* a-SiO2 with an OH site density of 4.1 sites/nm², reaction [C2F3O2]* + Mo(CO)6 → [C2F3O2]Mo(CO)5* + CO at a full inhibitor layer of CF3COOH (bound by CF3COOH + OH* → C2O2F3* + H2O; 3.4 per nm²), less one molecule per cell,, 1.45 nm² cell: r2SCAN+rVV10 (remark: an unconfirmed saddle; one patch of a glass that a learned potential made; the slab has a lower form) transition-state Mo–O distance (reacting atoms) 2.74 angstrom, transition-state Mo–C distance (reacting atoms) 2.94 angstrom